First-principles data

compound	space group	theory	result
Nb14PdPt	Cmmm	r2SCAN	maximum ρλ over the transport axes 13.9 ×10⁻¹⁶ Ω m²
Cu4ZnSi	Cmcm	r2SCAN	maximum ρλ over the transport axes 14.1 ×10⁻¹⁶ Ω m²
YPdCu2Ga4	R-3m	r2SCAN	maximum ρλ over the transport axes 26.3 ×10⁻¹⁶ Ω m²
PbTh2N2	I4/mmm	r2SCAN	maximum ρλ over the transport axes 84.8 ×10⁻¹⁶ Ω m²
CoTaTe4	Pmn21	r²SCAN+rVV10	maximum ρλ over the transport axes 280 ×10⁻¹⁶ Ω m²
Zn2In2Sn	P4/mbm	r2SCAN	maximum ρλ over the transport axes 9.89 ×10⁻¹⁶ Ω m²
TaAu4	I4/mmm	r2SCAN	maximum ρλ over the transport axes 13.4 ×10⁻¹⁶ Ω m²
La6ZnN2	I4/mmm	r²SCAN+rVV10	maximum ρλ over the transport axes 22.4 ×10⁻¹⁶ Ω m²; degree of spin polarization of the current 2 %
ZrSb	P63/mmc	r²SCAN+rVV10	maximum ρλ over the transport axes 42.8 ×10⁻¹⁶ Ω m²
Sc2IrPt	P4/mmm	r2SCAN	maximum ρλ over the transport axes 14.3 ×10⁻¹⁶ Ω m²
Hf3ZrCu2	P4mm	r2SCAN	maximum ρλ over the transport axes 33.6 ×10⁻¹⁶ Ω m²
LaSc2O4	Cmcm	r2SCAN	maximum ρλ over the transport axes 105 ×10⁻¹⁶ Ω m²